Computed values

indium monosulfide [Pnnm, No. 58] (shear strain of +3.38% between the [010] and [100] directions) was studied in GGA-PBEsol, where its median energy of the optical transitions equals 3.748 eV, its energy relative to the unstrained cell equals 2.693 meV/atom and its shear stress equals 1.111 GPa.
Within r2SCAN+SOC, rocksaline MgWN₂ is found to have a formation energy of -1.06 eV/atom.
Lu2S2Te [P-3m1] was studied in GGA-PBEsol, where its formation energy equals -1.76 eV/atom.
AgNi₈In₃ [R3m, No. 160] (P = 10 GPa) was studied in r2SCAN meta-GGA, where its density of states within about 0.4 eV of the Fermi level equals 0.960 states/eV per atom.
C₄H₁₀Se [P2₁, No. 4] (P = 1 GPa) was studied in rVV10, where its hole mass (harmonic mean over directions) equals 4.428 m_e.
MgLa₃Ru [Pm3̄m, No. 221] was studied in PBEsol+DMFT, where its largest lasting moment of a d shell in the paramagnet equals 0.062 μB, its largest instantaneous moment of a d shell equals 1.451 μB and its mass enhancement of the quasiparticles equals 1.011.
2H-niobium disulfide (2H-type trigonal prismatic starting geometry) was studied in r2SCAN meta-GGA, where its density of states within about 0.2 eV of the Fermi level equals 0.892 states/eV per atom.
Within r2SCAN meta-GGA, K₃SiH₇ [P4/mbm, No. 127] is found to have a volume of 13.8 Å³/atom.
Pd₆Ag₂B [Fm3̄m, No. 225] was studied in MACE-MPA-0 (machine-learned potential), where its volume equals 15.2 Å³/atom.
Within DFT-LDA, Hf4Fe3Zn [P4/mmm] (remark: doubtful: it includes the strain energy of another functional's geometry) is found to have a formation energy of -0.37 eV/atom.
Within SevenNet-0 (machine-learned potential), NbRh2Fe [P4/mmm] is found to have a formation energy of -0.32 eV/atom.
Ti2Ni7 [Fmmm] was studied in r2SCAN meta-GGA, where its formation energy equals -0.30 eV/atom.
Within GGA-PBEsol, AgCu₂Bi₄ [R3̄m, No. 166] is found to have an elastic constant C33 of 82.92 GPa, an elastic constant C44 of 24.24 GPa, a Poisson's ratio (Hill average) of 0.410, a longitudinal speed of sound in a polycrystal of 2.944 km/s, a transverse speed of sound in a polycrystal of 1.152 km/s and an elastic Debye temperature of 134.9 K.
Within OFR2, Y₆As₂Sb₃Bi [C2/m, No. 12] (remark: doubtful: it includes the strain energy of another functional's geometry) is found to have a formation energy of -1.37 eV/atom.
Within MS1, HgZnSe₂ [Cm, No. 8] (54% unlike-species pairs, Cm ordering) (remark: doubtful: it includes the strain energy of another functional's geometry) is found to have a formation energy of -0.42 eV/atom.
Within G0W0+BSE, lithium hexafluorotitanate [P4₂/mnm, No. 136] (under biaxial strain of +2.4% in the (100) plane) is found to have a binding energy of the lowest direct exciton of 3.198 eV, an energy of the lowest bright exciton of 6.359 eV and a refractive index at 589 nm with excitons of 1.544.
Within HSE06+D3, Na₂H₁₆SO₁₂ [P1̄, No. 2] (under biaxial strain of +2.25% in the (001) plane) is found to have a longest distance from Na to its first shell of neighbours of 2.628 Å.
Ta₂W₃Mo₂ [R3̄m, No. 166] was studied in HSE06 hybrid DFT, where its density of states within about 0.2 eV of the Fermi level equals 0.313 states/eV per atom.
Within DSH, C2H8N2 [P21/c] is found to have a calculated smallest direct gap of 8.120 eV.
Within OFR2, MnAu4In3 [I4/mmm] (remark: doubtful: it includes the strain energy of another functional's geometry) is found to have a formation energy of -0.11 eV/atom.
SrZnC₂O₆ [R3̄, No. 148] was studied in r2SCAN meta-GGA, where its volume equals 11.6 Å³/atom.
Cu2NbVO6 [R3] (-3% uniaxial strain along [0001]) was studied in EV93 (remark: doubtful), where its mean electron effective mass equals 2.95 m_e.
Within BEEF-vdW, Ta₁₂FeOs₃ [I4/mmm, No. 139] is found to have a density of states within about 0.4 eV of the Fermi level of 0.585 states/eV per atom, a spin polarisation near the Fermi level of 12.55 % and a largest spin moment on one atom of 1.322 μB.
In4Al2P3As3 [P3m1] (on the lattice of In4Ga2P3As3) was studied in r2SCAN meta-GGA, where its mean distance to the nearest neighbour equals 2.489 Å and its mean distance from the Al site to its 4 nearest neighbours equals 2.462 Å.
Within GGA-PBEsol, WCr₂PtC [P4/mmm, No. 123] (under biaxial strain of +1% in the (001) plane) is found to have a density of states within about 0.4 eV of the Fermi level of 0.917 states/eV per atom, a largest spin moment on one atom of 0.828 μB, an energy relative to the unstrained cell of 4.610 meV/atom and a mean in-plane stress, positive in tension of 5.915 GPa.
Within HSE06 hybrid DFT, Mg₃Y₂Co₂ [Cmmm, No. 65] (shear strain of +1.2% between the [100] and [010] directions) is found to have a calculated band gap of 0.00 eV.
B₂SbAs [Cm, No. 8] (+3% strain along [100], no Poisson relaxation) was studied in HSE12s, where its mean electron effective mass equals 0.29 m_e.
Within HSE06 hybrid DFT, K₃TaSeTe₃ [Cmc2₁, No. 36] (39% unlike-species pairs, Cm ordering) is found to have a volume of 38.8 Å³/atom.
Within vdW-DF2, InB₄P₃As₂ [R3m, No. 160] is found to have a formation energy of -0.01 eV/atom.
Ni5Ag3In4 [P3m1] (+1.5% uniaxial strain along [11-20]) was studied in MACE-MPA-0 (machine-learned potential), where its volume equals 16.0 Å³/atom.
EuPtAs₂ [Cmcm, No. 63] was studied in GGA-PBEsol, where its formation energy equals -0.90 eV/atom.
C₅OsSe₅ [C2/c, No. 15] was studied in rVV10, where its formation energy equals 0.94 eV/atom.